Within DFT-r2SCAN, rhombohedral intermetallic LiRhCdSn(01-12) (R-3m) (remark: on (01−12), nearest to Rh) is found to have a H2 dissociation barrier relative to the adsorbed molecule at the r2SCAN level of 0.53 eV, a r2SCAN E_act for surface dissociation of H2 (gas-phase initial state) of 0.45 eV and a TS energy for H2 bond scission calculated with the r2SCAN meta-GGA of 0.45 eV. Within DFT-r2SCAN, cubic nickel hydride Ni8H7(100) (Fm-3m) (remark: on the Ni4H3 side of (100), next to Ni) is found to have a H2 dissociation barrier relative to the adsorbed molecule at the r2SCAN level of 0.10 eV, a TS energy for H2 bond scission calculated with the r2SCAN meta-GGA of -0.38 eV and a r²SCAN co-adsorption energy of adjacent H2 fragments of -0.69 eV. Within DFT-r2SCAN, the (110) surface of ZrRuTe (F-43m) (remark: on (110), next to Ru and Zr) is found to have a H2 dissociation barrier relative to the adsorbed molecule at the r2SCAN level of 0.13 eV, a TS energy for H2 bond scission calculated with the r2SCAN meta-GGA of -0.18 eV and a r²SCAN co-adsorption energy of adjacent H2 fragments of -1.24 eV. orthorhombic intermetallic Tb3Pd3Ga8(001) (Immm) was studied in DFT-r2SCAN (remark: on (001), nearest to Ga and Tb), where its H2 dissociation barrier relative to the adsorbed molecule at the r2SCAN level equals 0.18 eV and its TS energy for H2 bond scission calculated with the r2SCAN meta-GGA equals -0.01 eV. Within DFT-r2SCAN, tetragonal scandium zirconium nitride ScZr4N4(310) (I4/m) (remark: on (310), next to Zr) is found to have a H2 dissociation barrier relative to the adsorbed molecule at the r2SCAN level of 0.32 eV, a r2SCAN E_act for surface dissociation of H2 (gas-phase initial state) of 0.09 eV and a TS energy for H2 bond scission calculated with the r2SCAN meta-GGA of 0.09 eV. Within DFT-r2SCAN, rhombohedral intermetallic Ni2Cu3Al3(01-18) (R-3m) (remark: on (01−18), next to Ni) is found to have a H2 dissociation barrier relative to the adsorbed molecule at the r2SCAN level of 0.10 eV. tetragonal intermetallic NiCu2Zn2(105) (I4/mmm) was studied in DFT-r2SCAN (remark: on (105), next to Ni), where its H2 dissociation barrier relative to the adsorbed molecule at the r2SCAN level equals 0.04 eV, its TS energy for H2 bond scission calculated with the r2SCAN meta-GGA equals -0.30 eV and its r²SCAN co-adsorption energy of adjacent H2 fragments equals -1.17 eV. cubic copper palladium sulfide Cu4Pd12S7(110) (I-43m) was studied in DFT-r2SCAN (remark: on the CuPd2 side of (110), next to Pd), where its H2 dissociation barrier relative to the adsorbed molecule at the r2SCAN level equals 0.08 eV, its TS energy for H2 bond scission calculated with the r2SCAN meta-GGA equals -0.64 eV and its r²SCAN co-adsorption energy of adjacent H2 fragments equals -0.81 eV. The (010) surface of β-Li3TaO4 (C2/c) was studied in DFT-r2SCAN (remark: on (010), next to O and Ta), where its H2 dissociation barrier relative to the adsorbed molecule at the r2SCAN level equals 0.90 eV, its r2SCAN E_act for surface dissociation of H2 (gas-phase initial state) equals 0.83 eV, its r²SCAN co-adsorption energy of adjacent H2 fragments equals 0.66 eV and its TS energy for H2 bond scission calculated with the r2SCAN meta-GGA equals 0.83 eV. cubic nickel iron oxide Ni2FeO4(310) (Fd-3m) was studied in DFT-r2SCAN (remark: on (310), next to Ni and O), where its H2 dissociation barrier relative to the adsorbed molecule at the r2SCAN level equals 0.52 eV. monoclinic strontium tantalum nitride Sr2TaN3(010) (C2/c) was studied in DFT-r2SCAN (remark: on (010), nearest to N and Sr), where its H2 dissociation barrier relative to the adsorbed molecule at the r2SCAN level equals 0.08 eV and its TS energy for H2 bond scission calculated with the r2SCAN meta-GGA equals -0.06 eV. The (001) surface of Mg2Ti7O15 (P21/m) was studied in DFT-r2SCAN (remark: on (001), next to O and Ti), where its H2 dissociation barrier relative to the adsorbed molecule at the r2SCAN level equals 0.87 eV, its r2SCAN E_act for surface dissociation of H2 (gas-phase initial state) equals 0.75 eV and its TS energy for H2 bond scission calculated with the r2SCAN meta-GGA equals 0.75 eV. Within DFT-r2SCAN, the (0001) surface of Rh4Pd2Pt (R-3m) (remark: on (0001), next to Pd) is found to have a H2 dissociation barrier relative to the adsorbed molecule at the r2SCAN level of 0.14 eV, a TS energy for H2 bond scission calculated with the r2SCAN meta-GGA of -0.06 eV and a r²SCAN co-adsorption energy of adjacent H2 fragments of -0.76 eV. cubic calcium palladium telluride CaPdTe(100) (F-43m) was studied in DFT-r2SCAN (remark: on (100), next to Pd), where its H2 dissociation barrier relative to the adsorbed molecule at the r2SCAN level equals 0.23 eV, its TS energy for H2 bond scission calculated with the r2SCAN meta-GGA equals -0.09 eV and its r²SCAN co-adsorption energy of adjacent H2 fragments equals -0.12 eV. monoclinic yttrium gallium oxide Y4Ga2O9(10-1) (P21/c) was studied in DFT-r2SCAN (remark: on (10−1), nearest to Ga and O), where its H2 dissociation barrier relative to the adsorbed molecule at the r2SCAN level equals 0.11 eV and its TS energy for H2 bond scission calculated with the r2SCAN meta-GGA equals -0.05 eV. tetragonal magnesium mercury cadmium sulfide Mg2HgCdS4(102) (I-42m) was studied in DFT-r2SCAN (remark: on (102), next to Cd and S), where its H2 dissociation barrier relative to the adsorbed molecule at the r2SCAN level equals 1.20 eV, its r2SCAN E_act for surface dissociation of H2 (gas-phase initial state) equals 1.06 eV, its r²SCAN co-adsorption energy of adjacent H2 fragments equals 0.73 eV and its TS energy for H2 bond scission calculated with the r2SCAN meta-GGA equals 1.06 eV. cubic intermetallic W7Zn(110) (Im-3m) was studied in DFT-r2SCAN (remark: on the W3Zn side of (110), next to W), where its H2 dissociation barrier relative to the adsorbed molecule at the r2SCAN level equals 0.04 eV, its r²SCAN co-adsorption energy of adjacent H2 fragments equals -1.75 eV and its TS energy for H2 bond scission calculated with the r2SCAN meta-GGA equals -0.69 eV. Within DFT-r2SCAN, zincblende aluminum monophosphide(110) (F-43m) (remark: on (110), nearest to Al and P) is found to have a H2 dissociation barrier relative to the adsorbed molecule at the r2SCAN level of 0.74 eV, a r2SCAN E_act for surface dissociation of H2 (gas-phase initial state) of 0.65 eV and a TS energy for H2 bond scission calculated with the r2SCAN meta-GGA of 0.65 eV. The (011) surface of Co3GeAs2 (Pnma) was studied in DFT-r2SCAN (remark: on (011), next to Co), where its H2 dissociation barrier relative to the adsorbed molecule at the r2SCAN level equals 0.09 eV, its TS energy for H2 bond scission calculated with the r2SCAN meta-GGA equals -0.20 eV and its r²SCAN co-adsorption energy of adjacent H2 fragments equals -0.31 eV. Within DFT-r2SCAN, orthorhombic magnesium nickel arsenide MgNiAs(210) (Pnma) (remark: on (210), next to Ni) is found to have a H2 dissociation barrier relative to the adsorbed molecule at the r2SCAN level of 0.04 eV, a TS energy for H2 bond scission calculated with the r2SCAN meta-GGA of -0.10 eV and a r²SCAN co-adsorption energy of adjacent H2 fragments of -0.26 eV. tetragonal barium manganese oxide Ba3MnO5(101) (I4/mcm) was studied in DFT-r2SCAN (remark: on (101), next to Ba and O), where its H2 dissociation barrier relative to the adsorbed molecule at the r2SCAN level equals 0.10 eV, its TS energy for H2 bond scission calculated with the r2SCAN meta-GGA equals -0.05 eV and its r²SCAN co-adsorption energy of adjacent H2 fragments equals -1.19 eV. Within DFT-r2SCAN, orthorhombic zirconium zinc gallium arsenide ZrZnGa22As24(100) (Imm2) (remark: on the ZrZnGa10As12 side of (100), next to As and Zr) is found to have a H2 dissociation barrier relative to the adsorbed molecule at the r2SCAN level of 0.60 eV, a r2SCAN E_act for surface dissociation of H2 (gas-phase initial state) of 0.24 eV, a r²SCAN co-adsorption energy of adjacent H2 fragments of -0.54 eV and a TS energy for H2 bond scission calculated with the r2SCAN meta-GGA of 0.24 eV. Within DFT-r2SCAN, the (010) surface of YbPtInGa (Cmc21) (remark: on (010), next to Ga and Yb) is found to have a H2 dissociation barrier relative to the adsorbed molecule at the r2SCAN level of 0.20 eV, a r2SCAN E_act for surface dissociation of H2 (gas-phase initial state) of 0.07 eV and a TS energy for H2 bond scission calculated with the r2SCAN meta-GGA of 0.07 eV. The (100) surface of MgZn2S3 (Cmc21) was studied in DFT-r2SCAN (remark: on (100), next to S and Zn), where its H2 dissociation barrier relative to the adsorbed molecule at the r2SCAN level equals 1.20 eV, its r2SCAN E_act for surface dissociation of H2 (gas-phase initial state) equals 1.13 eV, its r²SCAN co-adsorption energy of adjacent H2 fragments equals 0.89 eV and its TS energy for H2 bond scission calculated with the r2SCAN meta-GGA equals 1.13 eV.